Relaxed structures from a DFT study of the reaction O-H* + BBr3 → O-BBr2* + HBr (first ligand exchange) on hydroxylated monoclinic HfO2(-111), with 2.3 terminal OH and 2.3 bridging OH per nm²

They can include metastable forms, forms that only their symmetry keeps from distorting, and reference structures, such as a clean host or a free molecule. Many lattices were held, and may come from another functional. Learned potentials proposed many of the starting structures, and made any amorphous part.

A slab (1 B, 3 Br, 12 H, 36 Hf and 78 O atoms), relaxed in r2SCAN+rVV10 with the first 45 atoms held:
130
Lattice="11.8704 0 0 -4.9449 11.0328 0 0 0 27.5" pbc="T T F"
H 5.751 0.775 6.004
H 0.148 4.439 6
H 6.411 8.122 6.001
O 6.536 0.742 6.556
O 0.933 4.409 6.553
O 7.196 8.091 6.554
H 7.313 2.317 6.789
H 1.708 5.995 6.787
H -3.897 9.674 6.787
O 7.827 3.063 7.194
O 2.221 6.74 7.193
O -3.384 10.418 7.194
O 10.59 0.437 7.717
O 4.985 4.115 7.717
O -0.62 7.793 7.717
O 4.18 0.523 7.891
O -1.425 4.201 7.891
O 4.84 7.878 7.891
O 1.743 1.992 8.309
Hf 9.5 2.307 8.263
O 8.008 5.67 8.308
Hf 3.895 5.984 8.263
O 2.403 9.348 8.307
Hf -1.71 9.662 8.263
Hf 6.26 0.164 8.485
O 8.253 0.694 8.528
Hf 3.756 2.563 8.468
Hf 0.655 3.841 8.484
O 2.648 4.372 8.528
Hf -1.849 6.241 8.467
Hf 6.92 7.519 8.484
O -2.957 8.05 8.527
Hf 4.416 9.918 8.467
Hf 0.508 0.409 8.787
Hf 6.774 4.087 8.787
Hf 1.168 7.764 8.787
O 5.817 2.115 9.188
O 0.213 5.793 9.187
O 6.478 9.47 9.187
O -0.555 2.245 9.378
O 5.71 5.923 9.378
O 0.105 9.6 9.378
O 8.502 3.201 9.728
O 2.897 6.879 9.728
O -2.708 10.556 9.728
O 3.7 2.781 10.435
O -1.901 6.447 10.435
O 4.366 10.122 10.434
O 6.606 0.15 10.781
O 1.014 3.832 10.787
O 7.276 7.522 10.791
O 0.208 0.29 10.942
O 6.467 3.983 10.944
O 0.861 7.651 10.937
Hf 5.483 1.993 11.304
Hf -0.105 5.652 11.291
Hf 6.148 9.335 11.289
Hf -0.263 2.283 11.544
Hf 0.385 9.637 11.539
O 4.218 0.412 11.591
O -1.376 4.089 11.6
Hf 5.993 5.969 11.573
O 4.876 7.774 11.588
O 9.634 1.674 11.675
Hf 8.515 3.489 11.744
O 4.029 5.37 11.715
O -1.602 9.037 11.677
Hf -2.694 10.862 11.744
Hf 2.904 7.18 11.753
Hf 8.356 0.118 11.97
Hf 2.766 3.791 12.004
Hf -2.847 7.461 11.98
O 1.766 1.797 12.342
O 8.042 5.474 12.33
O 2.409 9.161 12.337
O 7.243 1.948 12.481
O 1.637 5.633 12.509
O -3.984 9.304 12.554
O -1.062 6.677 12.841
O 4.522 2.974 12.862
O 5.214 10.327 12.857
O -0.275 2.54 13.572
O 6.053 6.347 13.593
O 0.345 9.89 13.574
O 8.836 3.524 13.893
O 3.187 7.255 13.925
O -2.4 10.889 13.895
O 8.019 0 14.043
O 2.401 3.64 14.093
O -3.176 7.337 14.093
Hf 1.475 1.699 14.505
Hf 7.748 5.339 14.461
Hf 2.103 9.063 14.491
O 5.589 1.385 14.748
O -0.015 5.076 14.737
Hf -3.602 9.307 14.708
Hf 7.586 1.922 14.765
O 6.515 3.75 14.794
Hf 1.985 5.618 14.782
Hf -1.114 6.879 14.806
Hf 5.152 10.596 14.812
Hf 4.484 3.224 14.865
O 0.26 0.092 14.989
Hf -1.254 3.472 15.04
O 0.883 7.461 14.992
O 6.3 8.759 14.96
Hf 4.951 7.186 15.091
Hf -0.604 10.847 15.054
O 4.05 5.265 15.22
O 9.67 1.568 15.385
O -1.629 8.932 15.439
O 3.898 9.091 15.501
O 3.251 1.637 15.58
O -2.344 5.33 15.551
O 0.426 2.72 16.092
O 6.631 6.112 16.108
O 1.061 10.072 16.093
H 0.954 3.465 16.495
H 1.59 10.824 16.49
O 7.322 1.291 16.678
O 1.759 5.007 16.698
O -3.833 8.924 16.923
H 7.195 8.532 17.206
H 8.085 1.291 17.264
H 2.536 4.979 17.269
B 6.326 5.757 17.388
H -3.133 8.461 17.403
Br 5.372 3.911 17.709
Br 4.777 7.246 17.89
Br 7.802 5.936 18.731

A slab (1 B, 3 Br, 12 H, 36 Hf and 78 O atoms), relaxed in r2SCAN+rVV10 with the first 45 atoms held:
130
Lattice="11.8704 0 0 -4.9449 11.0328 0 0 0 27.5" pbc="T T F"
H 5.751 0.775 6.004
H 0.148 4.439 6
H 6.411 8.122 6.001
O 6.536 0.742 6.556
O 0.933 4.409 6.553
O 7.196 8.091 6.554
H 7.313 2.317 6.789
H 1.708 5.995 6.787
H -3.897 9.674 6.787
O 7.827 3.063 7.194
O 2.221 6.74 7.193
O -3.384 10.418 7.194
O 10.59 0.437 7.717
O 4.985 4.115 7.717
O -0.62 7.793 7.717
O 4.18 0.523 7.891
O -1.425 4.201 7.891
O 4.84 7.878 7.891
O 1.743 1.992 8.309
Hf 9.5 2.307 8.263
O 8.008 5.67 8.308
Hf 3.895 5.984 8.263
O 2.403 9.348 8.307
Hf -1.71 9.662 8.263
Hf 6.26 0.164 8.485
O 8.253 0.694 8.528
Hf 3.756 2.563 8.468
Hf 0.655 3.841 8.484
O 2.648 4.372 8.528
Hf -1.849 6.241 8.467
Hf 6.92 7.519 8.484
O -2.957 8.05 8.527
Hf 4.416 9.918 8.467
Hf 0.508 0.409 8.787
Hf 6.774 4.087 8.787
Hf 1.168 7.764 8.787
O 5.817 2.115 9.188
O 0.213 5.793 9.187
O 6.478 9.47 9.187
O -0.555 2.245 9.378
O 5.71 5.923 9.378
O 0.105 9.6 9.378
O 8.502 3.201 9.728
O 2.897 6.879 9.728
O -2.708 10.556 9.728
O 3.702 2.785 10.429
O -1.905 6.461 10.444
O 4.37 10.117 10.438
O 6.615 0.143 10.776
O 1.001 3.843 10.784
O 7.286 7.518 10.809
O 0.209 0.288 10.947
O 6.47 3.983 10.939
O 0.861 7.655 10.94
Hf 5.491 1.984 11.287
Hf -0.133 5.673 11.327
Hf 6.157 9.328 11.291
Hf -0.265 2.287 11.537
Hf 0.388 9.635 11.537
O 4.217 0.42 11.577
O -1.387 4.083 11.6
Hf 5.999 5.973 11.56
O 4.882 7.771 11.599
O 9.632 1.661 11.673
Hf 8.513 3.472 11.739
O 4.029 5.373 11.697
O -1.595 9.047 11.698
Hf -2.694 10.871 11.741
Hf 2.903 7.174 11.751
Hf 8.358 0.107 11.981
Hf 2.749 3.809 11.975
Hf -2.809 7.451 12.033
O 1.766 1.823 12.323
O 8.036 5.461 12.34
O 2.425 9.15 12.346
O 7.23 1.936 12.48
O 1.634 5.637 12.509
O -3.974 9.299 12.565
O 4.54 3.009 12.829
O -1.082 6.649 12.899
O 5.216 10.309 12.87
O -0.275 2.55 13.566
O 6.024 6.307 13.605
O 0.394 9.951 13.55
O 8.8 3.472 13.875
O 3.215 7.218 13.926
O -2.419 10.955 13.876
O 2.426 3.672 14.073
O 3.089 11.031 14.066
O -3.201 7.312 14.159
Hf 7.771 5.307 14.437
Hf 1.469 1.718 14.493
Hf 2.099 9.057 14.493
O 5.592 1.417 14.712
Hf -3.597 9.328 14.695
Hf 7.584 1.922 14.787
Hf 4.489 3.224 14.79
O -0.009 5.074 14.796
Hf 1.968 5.616 14.808
Hf 5.15 10.588 14.825
O 0.251 0.106 14.974
Hf -1.26 3.46 15.048
O 6.506 3.771 14.963
Hf -1.134 6.883 14.994
O 0.899 7.463 14.95
O 6.3 8.762 15.006
Hf -0.608 10.865 15.016
Hf 4.952 7.181 15.066
O -1.595 9.005 15.252
O 9.663 1.559 15.416
O 4.087 5.258 15.377
O 9.49 5.216 15.507
O 3.894 9.057 15.53
O 3.265 1.682 15.562
O 0.424 2.711 16.093
O 6.732 6.236 16.132
O 1.051 10.092 16.071
H 0.941 3.458 16.505
H 1.569 10.832 16.494
O 7.284 1.34 16.714
O 1.761 4.97 16.714
O -3.598 9.033 16.903
H 8.059 1.326 17.283
H 2.541 4.958 17.276
H -2.837 8.487 17.266
H 7.459 8.758 17.344
B 6.459 5.987 17.382
Br -1.212 7.105 17.703
Br 4.978 7.139 18.088
Br 7.255 4.71 18.532

A slab (1 B, 3 Br, 12 H, 36 Hf and 78 O atoms), relaxed in r2SCAN+rVV10 with the first 45 atoms held:
130
Lattice="11.8704 0 0 -4.9449 11.0328 0 0 0 27.5" pbc="T T F"
H 5.751 0.775 6.004
H 0.148 4.439 6
H 6.411 8.122 6.001
O 6.536 0.742 6.556
O 0.933 4.409 6.553
O 7.196 8.091 6.554
H 7.313 2.317 6.789
H 1.708 5.995 6.787
H -3.897 9.674 6.787
O 7.827 3.063 7.194
O 2.221 6.74 7.193
O -3.384 10.418 7.194
O 10.59 0.437 7.717
O 4.985 4.115 7.717
O -0.62 7.793 7.717
O 4.18 0.523 7.891
O -1.425 4.201 7.891
O 4.84 7.878 7.891
O 1.743 1.992 8.309
Hf 9.5 2.307 8.263
O 8.008 5.67 8.308
Hf 3.895 5.984 8.263
O 2.403 9.348 8.307
Hf -1.71 9.662 8.263
Hf 6.26 0.164 8.485
O 8.253 0.694 8.528
Hf 3.756 2.563 8.468
Hf 0.655 3.841 8.484
O 2.648 4.372 8.528
Hf -1.849 6.241 8.467
Hf 6.92 7.519 8.484
O -2.957 8.05 8.527
Hf 4.416 9.918 8.467
Hf 0.508 0.409 8.787
Hf 6.774 4.087 8.787
Hf 1.168 7.764 8.787
O 5.817 2.116 9.188
O 0.213 5.793 9.187
O 6.478 9.47 9.187
O -0.556 2.245 9.378
O 5.71 5.923 9.378
O 0.104 9.6 9.378
O 8.502 3.201 9.728
O 2.897 6.879 9.728
O -2.708 10.556 9.728
O 3.701 2.782 10.435
O -1.902 6.446 10.435
O 4.366 10.121 10.434
O 6.606 0.149 10.781
O 1.014 3.832 10.787
O 7.276 7.522 10.792
O 0.208 0.289 10.941
O 6.468 3.983 10.944
O 0.86 7.651 10.937
Hf 5.483 1.992 11.304
Hf -0.106 5.652 11.292
Hf 6.148 9.334 11.289
Hf -0.263 2.282 11.543
Hf 0.384 9.636 11.539
O 4.217 0.412 11.591
O -1.376 4.088 11.601
Hf 5.993 5.97 11.573
O 4.876 7.774 11.59
O 9.633 1.673 11.674
Hf 8.514 3.489 11.744
O 4.029 5.37 11.716
O -1.602 9.037 11.676
Hf -2.695 10.861 11.743
Hf 2.904 7.18 11.753
Hf 8.356 0.117 11.97
Hf 2.766 3.791 12.004
Hf -2.846 7.46 11.98
O 1.766 1.797 12.341
O 8.042 5.473 12.331
O 2.408 9.161 12.338
O 7.243 1.948 12.481
O 1.637 5.633 12.508
O -3.985 9.304 12.553
O -1.062 6.677 12.843
O 4.522 2.973 12.862
O 5.214 10.326 12.857
O -0.277 2.537 13.571
O 6.052 6.345 13.594
O 0.344 9.89 13.574
O 8.836 3.522 13.893
O 3.186 7.254 13.926
O -2.401 10.888 13.895
O 8.018 -0.001 14.043
O 2.4 3.639 14.092
O -3.175 7.338 14.094
Hf 1.474 1.698 14.504
Hf 7.747 5.339 14.46
Hf 2.102 9.062 14.492
O -0.015 5.075 14.735
Hf -3.605 9.308 14.709
O 5.589 1.385 14.75
Hf 7.586 1.921 14.766
O 6.515 3.749 14.793
Hf 1.985 5.617 14.782
Hf -1.114 6.878 14.808
Hf 5.15 10.596 14.812
Hf 4.484 3.223 14.865
O 0.258 0.093 14.989
Hf -1.255 3.471 15.038
O 0.882 7.46 14.994
O 6.298 8.759 14.96
Hf 4.95 7.186 15.092
Hf -0.605 10.846 15.054
O 4.049 5.264 15.218
O 9.669 1.568 15.386
O -1.632 8.935 15.444
O 3.897 9.091 15.502
O 3.249 1.636 15.578
O -2.345 5.328 15.551
O 0.425 2.718 16.091
O 6.632 6.112 16.107
O 1.061 10.073 16.092
H 0.953 3.464 16.492
H 1.59 10.825 16.488
O 7.323 1.285 16.678
O 1.758 5.003 16.698
O -3.829 8.934 16.925
H 7.212 8.524 17.221
H 8.088 1.277 17.261
H 2.535 4.973 17.268
B 6.328 5.756 17.386
H -3.111 8.491 17.397
Br 5.377 3.911 17.707
Br 4.777 7.246 17.89
Br 7.807 5.936 18.726

A slab (1 B, 2 Br, 11 H, 36 Hf and 78 O atoms), relaxed in r2SCAN+rVV10 with the first 45 atoms held:
128
Lattice="11.8704 0 0 -4.9449 11.0328 0 0 0 27.5" pbc="T T F"
H 5.751 0.775 6.004
H 0.148 4.439 6
H 6.411 8.122 6.001
O 6.536 0.742 6.556
O 0.933 4.409 6.553
O 7.196 8.091 6.554
H 7.313 2.317 6.789
H 1.708 5.995 6.787
H -3.897 9.674 6.787
O 7.827 3.063 7.194
O 2.221 6.74 7.193
O -3.384 10.418 7.194
O 10.59 0.437 7.717
O 4.985 4.115 7.717
O -0.62 7.793 7.717
O 4.18 0.523 7.891
O -1.425 4.201 7.891
O 4.84 7.878 7.891
O 1.743 1.992 8.309
Hf 9.5 2.307 8.263
O 8.008 5.67 8.308
Hf 3.895 5.984 8.263
O 2.403 9.348 8.307
Hf -1.71 9.662 8.263
Hf 6.26 0.164 8.485
O 8.253 0.694 8.528
Hf 3.756 2.563 8.468
Hf 0.655 3.841 8.484
O 2.648 4.372 8.528
Hf -1.849 6.241 8.467
Hf 6.92 7.519 8.484
O -2.957 8.05 8.527
Hf 4.416 9.918 8.467
Hf 0.508 0.409 8.787
Hf 6.774 4.087 8.787
Hf 1.168 7.764 8.787
O 5.817 2.115 9.188
O 0.213 5.793 9.187
O 6.478 9.47 9.187
O -0.555 2.245 9.378
O 5.71 5.923 9.378
O 0.105 9.6 9.378
O 8.502 3.201 9.728
O 2.897 6.879 9.728
O -2.708 10.556 9.728
O 3.697 2.767 10.432
O -1.906 6.445 10.436
O 4.362 10.124 10.434
O 6.605 0.145 10.785
O 1.009 3.821 10.781
O 7.28 7.51 10.792
O 0.212 0.293 10.942
O 6.472 3.982 10.936
O 0.862 7.661 10.942
Hf 5.491 1.981 11.288
Hf -0.112 5.654 11.294
Hf 6.147 9.333 11.288
Hf -0.266 2.275 11.537
Hf 5.996 5.965 11.54
O 4.222 0.414 11.618
O -1.379 4.081 11.605
O 4.88 7.773 11.594
Hf 0.385 9.638 11.583
O 9.629 1.673 11.67
Hf 8.513 3.486 11.747
O 4.023 5.372 11.68
O -1.592 9.032 11.693
Hf 2.898 7.181 11.75
Hf -2.686 10.849 11.752
Hf 8.355 0.119 11.979
Hf 2.755 3.81 11.977
Hf -2.833 7.453 11.999
O 1.782 1.789 12.353
O 8.035 5.469 12.354
O 2.414 9.165 12.355
O 7.231 1.944 12.488
O 1.632 5.637 12.486
O -3.977 9.304 12.518
O 4.551 3.022 12.824
O -1.062 6.639 12.852
O 5.202 10.338 12.85
O -0.269 2.527 13.566
O 6.01 6.279 13.569
O 0.337 9.892 13.625
O 8.807 3.482 13.887
O 3.209 7.216 13.91
O -2.383 10.871 13.966
O 2.414 3.688 14.066
O -3.138 7.345 14.109
O 3.092 11.032 14.075
Hf 1.486 1.692 14.489
Hf 7.736 5.353 14.484
Hf 2.101 9.045 14.497
O 5.607 1.428 14.742
Hf -3.689 9.318 14.719
Hf 7.6 1.935 14.803
Hf 4.5 3.265 14.781
O 0.006 5.034 14.761
Hf 2.012 5.623 14.811
O 6.257 8.773 14.817
Hf 5.122 10.58 14.813
Hf -1.086 6.778 14.851
O 0.894 7.434 14.934
O 0.224 0.112 14.962
Hf -1.267 3.431 15.027
O 6.522 3.788 14.967
Hf 4.991 7.15 15.046
Hf -0.572 10.945 15.153
O 4.094 5.255 15.334
O 9.67 1.564 15.416
O 3.275 1.761 15.505
O 9.512 5.234 15.512
O -1.504 8.902 15.481
O 3.919 9.018 15.554
O 0.439 2.699 16.094
O 6.703 6.382 16.088
O 1.161 10.09 16.06
H 0.971 3.391 16.538
H 7.252 7.038 16.56
H 1.658 10.791 16.55
O 7.318 1.395 16.734
O -3.494 8.752 16.692
O 1.841 5.288 16.77
B -2.141 8.812 16.772
H 8.075 1.404 17.326
H 1.114 5.652 17.287
Br -1.192 7.187 17.766
Br -1.509 10.639 17.777

A slab (1 B, 2 Br, 11 H, 36 Hf and 78 O atoms), relaxed in r2SCAN+rVV10 with the first 45 atoms held:
128
Lattice="11.8704 0 0 -4.9449 11.0328 0 0 0 27.5" pbc="T T F"
H 5.751 0.775 6.004
H 0.148 4.439 6
H 6.411 8.122 6.001
O 6.536 0.742 6.556
O 0.933 4.409 6.553
O 7.196 8.091 6.554
H 7.313 2.317 6.789
H 1.708 5.995 6.787
H -3.897 9.674 6.787
O 7.827 3.063 7.194
O 2.221 6.74 7.193
O -3.384 10.418 7.194
O 10.59 0.437 7.717
O 4.985 4.115 7.717
O -0.62 7.793 7.717
O 4.18 0.523 7.891
O -1.425 4.201 7.891
O 4.84 7.878 7.891
O 1.743 1.992 8.309
Hf 9.5 2.307 8.263
O 8.008 5.67 8.308
Hf 3.895 5.984 8.263
O 2.403 9.348 8.307
Hf -1.71 9.662 8.263
Hf 6.26 0.164 8.485
O 8.253 0.694 8.528
Hf 3.756 2.563 8.468
Hf 0.655 3.841 8.484
O 2.648 4.372 8.528
Hf -1.849 6.241 8.467
Hf 6.92 7.519 8.484
O -2.957 8.05 8.527
Hf 4.416 9.918 8.467
Hf 0.508 0.409 8.787
Hf 6.774 4.087 8.787
Hf 1.168 7.764 8.787
O 5.817 2.116 9.188
O 0.213 5.793 9.187
O 6.478 9.47 9.187
O -0.556 2.245 9.378
O 5.71 5.923 9.378
O 0.104 9.6 9.378
O 8.502 3.201 9.728
O 2.897 6.879 9.728
O -2.708 10.556 9.728
O 3.697 2.759 10.43
O -1.906 6.447 10.438
O 4.36 10.121 10.434
O 6.604 0.142 10.786
O 1.005 3.824 10.779
O 7.28 7.51 10.794
O 0.21 0.292 10.941
O 6.474 3.982 10.935
O 0.863 7.661 10.942
Hf 5.493 1.979 11.287
Hf -0.116 5.657 11.297
Hf 6.148 9.333 11.287
Hf -0.267 2.275 11.536
Hf 5.997 5.963 11.539
O 4.223 0.414 11.624
O -1.381 4.083 11.606
O 4.882 7.772 11.601
Hf 0.383 9.637 11.586
O 9.627 1.673 11.669
Hf 8.512 3.486 11.748
O 4.021 5.371 11.67
Hf 2.899 7.181 11.749
O -1.593 9.034 11.691
Hf -2.688 10.851 11.753
Hf 8.354 0.117 11.979
Hf 2.756 3.808 11.964
Hf -2.832 7.454 12.004
O 1.778 1.791 12.35
O 8.034 5.47 12.357
O 2.412 9.162 12.359
O 7.23 1.943 12.488
O 1.632 5.637 12.488
O -3.977 9.305 12.518
O 4.559 3.029 12.819
O 5.2 10.339 12.849
O -1.058 6.65 12.858
O -0.275 2.528 13.56
O 5.995 6.253 13.573
O 0.331 9.881 13.63
O 8.797 3.483 13.89
O 3.208 7.202 13.906
O 2.428 3.692 14.042
O -2.387 10.877 13.968
O -3.143 7.341 14.114
O 3.086 11.028 14.075
Hf 1.474 1.7 14.495
Hf 7.738 5.351 14.487
Hf 2.095 9.041 14.5
O 5.598 1.433 14.737
O 0.003 5.032 14.738
Hf -3.688 9.321 14.721
Hf 7.594 1.935 14.801
Hf 4.498 3.27 14.775
Hf 1.996 5.607 14.792
O 6.254 8.771 14.811
Hf 5.118 10.578 14.81
Hf -1.085 6.775 14.866
O 0.218 0.111 14.958
Hf -1.267 3.425 15.034
O 6.515 3.791 14.979
Hf 4.99 7.153 15.04
O 0.905 7.423 14.969
Hf -0.581 10.947 15.156
O 9.662 1.559 15.41
O 4.068 5.275 15.404
O 3.273 1.776 15.5
O 9.515 5.232 15.517
O -1.515 8.906 15.477
O 3.914 9.012 15.554
O 0.426 2.701 16.079
O 6.701 6.387 16.089
O 1.158 10.094 16.057
H 0.942 3.456 16.484
H 1.653 10.796 16.548
H 7.251 7.049 16.551
O 7.311 1.4 16.734
O 1.715 4.967 16.698
O -3.505 8.758 16.692
B -2.148 8.795 16.775
H 8.072 1.404 17.321
H 2.474 4.938 17.287
Br -1.195 7.219 17.754
Br -1.514 10.671 17.764

A slab (1 B, 2 Br, 11 H, 36 Hf and 78 O atoms), relaxed in r2SCAN+rVV10 with the first 45 atoms held:
128
Lattice="11.8704 0 0 -4.9449 11.0328 0 0 0 27.5" pbc="T T F"
H 5.751 0.775 6.004
H 0.148 4.439 6
H 6.411 8.122 6.001
O 6.536 0.742 6.556
O 0.933 4.409 6.553
O 7.196 8.091 6.554
H 7.313 2.317 6.789
H 1.708 5.995 6.787
H -3.897 9.674 6.787
O 7.827 3.063 7.194
O 2.221 6.74 7.193
O -3.384 10.418 7.194
O 10.59 0.437 7.717
O 4.985 4.115 7.717
O -0.62 7.793 7.717
O 4.18 0.523 7.891
O -1.425 4.201 7.891
O 4.84 7.878 7.891
O 1.743 1.992 8.309
Hf 9.5 2.307 8.263
O 8.008 5.67 8.308
Hf 3.895 5.984 8.263
O 2.403 9.348 8.307
Hf -1.71 9.662 8.263
Hf 6.26 0.164 8.485
O 8.253 0.694 8.528
Hf 3.756 2.563 8.468
Hf 0.655 3.841 8.484
O 2.648 4.372 8.528
Hf -1.849 6.241 8.467
Hf 6.92 7.519 8.484
O -2.957 8.05 8.527
Hf 4.416 9.918 8.467
Hf 0.508 0.409 8.787
Hf 6.774 4.087 8.787
Hf 1.168 7.764 8.787
O 5.817 2.115 9.188
O 0.213 5.793 9.187
O 6.478 9.47 9.187
O -0.555 2.245 9.378
O 5.71 5.923 9.378
O 0.105 9.6 9.378
O 8.502 3.201 9.728
O 2.897 6.879 9.728
O -2.708 10.556 9.728
O 3.703 2.778 10.433
O -1.905 6.459 10.437
O 4.362 10.119 10.432
O 6.612 0.149 10.779
O 1.01 3.833 10.782
O 7.275 7.502 10.791
O 0.206 0.297 10.941
O 6.474 3.983 10.94
O 0.864 7.655 10.937
Hf 5.49 1.98 11.291
Hf -0.117 5.661 11.292
Hf 6.159 9.329 11.29
Hf -0.263 2.282 11.54
Hf 0.388 9.638 11.542
O 4.219 0.416 11.597
O -1.382 4.089 11.595
Hf 5.995 5.964 11.567
O 4.886 7.765 11.609
O 9.633 1.674 11.685
Hf 8.515 3.485 11.739
O 4.026 5.366 11.696
Hf 2.906 7.174 11.749
O -1.586 9.041 11.689
Hf -2.704 10.849 11.756
Hf 8.358 0.113 11.976
Hf 2.755 3.8 11.983
Hf -2.852 7.483 12.004
O 1.774 1.802 12.343
O 8.042 5.47 12.344
O 2.423 9.148 12.347
O 7.237 1.952 12.492
O 1.634 5.635 12.503
O -3.979 9.303 12.51
O 4.552 3.008 12.837
O -1.068 6.673 12.847
O 5.195 10.315 12.842
O -0.261 2.575 13.563
O 6.022 6.265 13.617
O 0.393 9.937 13.565
O 8.815 3.52 13.899
O 3.22 7.21 13.925
O -2.402 10.896 13.923
O 8.03 -0.001 14.062
O 2.438 3.665 14.078
O -3.194 7.329 14.118
Hf 1.478 1.694 14.495
Hf 7.784 5.334 14.454
Hf 2.111 9.055 14.494
O 5.598 1.399 14.74
Hf 7.591 1.928 14.79
Hf 4.501 3.213 14.8
O 0.01 5.068 14.755
Hf 1.995 5.605 14.804
Hf -1.105 6.886 14.811
Hf -3.588 9.317 14.847
Hf 5.151 10.582 14.793
O 0.214 0.128 14.881
O 6.28 8.75 14.92
Hf -1.245 3.469 15.039
O 6.523 3.776 14.986
O 0.917 7.448 14.978
Hf 4.958 7.182 15.072
Hf -0.605 10.83 15.05
O -1.499 8.89 15.3
O 9.665 1.573 15.396
O 4.08 5.248 15.393
O 3.894 9.056 15.527
O 3.271 1.674 15.564
O -2.33 5.309 15.554
O 0.425 2.705 16.097
O 6.764 6.288 16.131
O 1.079 10.075 16.091
H 0.946 3.449 16.504
H 1.599 10.825 16.493
O 7.309 1.33 16.718
O 1.726 5.012 16.729
O -3.572 9.416 16.826
H 8.099 1.297 17.266
H 2.516 4.989 17.278
H -4.308 9.747 17.347
B 6.695 6.394 17.428
Br 5.031 7.299 18.055
Br 7.932 5.761 18.725
